| compound | symmetry | system | functional | calculated smallest direct gap [eV] | experimental value |
|---|---|---|---|---|---|
| AlAgS2 | P3m1 | -0.75% uniaxial deformation along [0001] | GW (G₀W₀@PBE) | 2.994 | unstrained AlAgS2 (chalcopyrite, I-42d): band gap = 3.13 eV |